Computed values

HSE06+D3(BJ) gives PtTeS4 in P-1, #2 a volume of 20 Å³ per atom.
DFT-PBEsol predicts that AlAg2Y3 in C2/m, #12 has a volume of 23 Å³ per atom.